Calculated properties

ZnO, Sc_Zn center, charge state +1 / r2SCAN meta-GGA (remark: such values missed their lab check, which had only other elements) / average change in zinc 2p binding energy from its perfect-crystal value for 3 atoms 3.2 Å from the defect center (initial-state approximation): 0.54 eV / average change in zinc 2p binding energy from its perfect-crystal value for 7 atoms 3.3 Å from the defect center (initial-state approximation): 0.53 eV